{"formula": "ilmenite-type MgTiO3", "case": "-2% isotropic strain within the (0001) plane", "xc": "PBE", "remark": "doubtful", "effective mass of electrons [mₑ]": 4.07}
{"formula": "Ba3Ti2SnO9", "sg": "Cmmm, #65", "xc": "PBEsol", "remark": "doubtful: it includes the strain energy of another functional's geometry", "E_form [eV/atom]": -3.00}
{"formula": "Cd5HgZn2Se8", "sg": "P3m1, #156", "xc": "mBJ", "hole eff. mass (directional harmonic avg.) [mₑ]": 0.456}
{"formula": "Cd2Mg2S3Te", "sg": "P3m1, #156", "xc": "r2SCAN+D3(BJ)", "theoretical minimum direct band gap [eV]": 0.786}
{"formula": "FeCo2Pt2", "sg": "I4/mmm", "case": "on the lattice of FeCo2Ni2", "xc": "PBEsol", "net spin moment [μB/atom]": 0.90}
{"formula": "NaPSe2", "sg": "C2/m", "xc": "PBE", "E_form [eV/atom]": -0.49}
{"formula": "HfW2VO8", "sg": "P-4m2, #115", "case": "constrained to the HfTi2VO8 lattice", "xc": "LAK", "theoretical energy band gap [eV]": 0.00}
{"formula": "ordered W0.5Mo0.5", "sg": "Cmme, #67", "case": "under an applied pressure of 12 GPa", "xc": "r2SCAN", "electronic density of states near the Fermi level (within about 0.2 eV) [states/eV per atom]": 0.492, "mean carrier speed at the Fermi energy [10⁵ m/s]": 7.937}
{"formula": "Ti6BiSb", "sg": "P-6m2, #187", "xc": "PBE", "electronic density of states near the Fermi level (within about 0.2 eV) [states/eV per atom]": 1.501}
{"formula": "Pb3Si5Ge8", "sg": "Pmm2, #25", "xc": "PET-MAD-S 1.6 (machine-learned potential)", "remark": "without LO-TO splitting", "top zone-centre optical mode [cm-1]": 379}
{"formula": "ordered Ta1.5Nb0.5O5", "sg": "Pmm2, #25", "xc": "GLLB-SC", "theoretical minimum direct band gap [eV]": 4.510}
{"formula": "ordered Ga0.5Al0.5N", "sg": "Cm, #8", "case": "Cm-ordered, unlike-pair fraction 44%", "xc": "PBE+D3", "remark": "doubtful: it includes the strain energy of another functional's geometry", "E_form [eV/atom]": -1.02}
{"formula": "LiBi", "sg": "P4/mmm, #123", "case": "+2.4% [100] uniaxial strain", "xc": "r2SCAN", "electronic density of states near the Fermi level (within about 0.2 eV) [states/eV per atom]": 0.309, "mean carrier speed at the Fermi energy [10⁵ m/s]": 13.20}
{"formula": "MnZn", "sg": "Pm-3m, #221", "xc": "PBEsol", "remark": "doubtful", "spin polarization P close to the Fermi level [%]": -44.56, "isotropic shear modulus μ (Hill approximation) [GPa]": 40.01, "modulus of elasticity (Hill average) [GPa]": 109.2, "single-crystal elastic constant C11 [GPa]": 137.5, "single-crystal elastic constant C12 [GPa]": 133.9, "single-crystal elastic constant C44 [GPa]": 124.8}
{"formula": "antifluorite Ca2Ge", "xc": "r2SCAN", "K_0 [GPa]": 38}
{"formula": "BaAl4", "sg": "I4/mmm, #139", "xc": "PBEsol", "electronic density of states near the Fermi level (within about 0.2 eV) [states/eV per atom]": 0.276}